Calculated properties

With DD-PBE0, we obtain for F on O's site in amorphous InGaZnO4 of low density (4.75 g/cm³) (at an O site originally bonded to Ga at 1.83 Å, Zn at 2.00 Å, In at 2.06 Å) (remark: a learned potential made the glass; not checked against measurements; one site in one model) a Fermi level, counted upwards from the conduction band minimum, at which the ion takes two electrons and parts into a neutral O vacancy and a distant ion (charge +1) of -0.51 eV.

Calculations on one F atom replacing one O atom in amorphous In-Ga-Zn oxide (In:Ga:Zn atomic ratio 2:3:1) (at an O site with original Ga–O bonds of 1.95 and 2.12 Å and In–O bonds of 2.13 and 2.30 Å) with HSE (remark: a learned potential made the glass; not checked against measurements; one site in one model) yield a Fermi level, counted upwards from the conduction band minimum, at which the ion takes two electrons and parts into a neutral O vacancy and a distant ion (charge +1) of 0.73 eV.

Calculations on Cl on O's site in amorphous In-Ga-Zn oxide (In:Ga:Zn = 1:1:2) (at an O site originally bonded to In at 2.04 Å, Zn at 2.07 Å, Zn at 2.10 Å, In at 2.17 Å) with DD-PBE0 (remark: a learned potential made the glass; not checked against measurements; one site in one model; includes a lasting rearrangement of the glass) yield a Fermi level, counted upwards from the conduction band minimum, at which the ion takes two electrons and parts into a neutral O vacancy and a distant ion (charge +1) of 0.24 eV.

Calculations on one Cl atom replacing one O atom in amorphous In-Ga-Zn oxide (In:Ga:Zn atomic ratio 1:3:2) (O site, d(Ga–O) = 1.84, 1.85 Å and d(Zn–O) = 1.99 Å in the defect-free cell) with r²SCAN (remark: a learned potential made the glass; not checked against measurements; one site in one model) yield a Fermi level, counted upwards from the conduction band minimum, at which the ion takes two electrons and parts into a neutral O vacancy and a distant ion (charge +1) of 0.38 eV.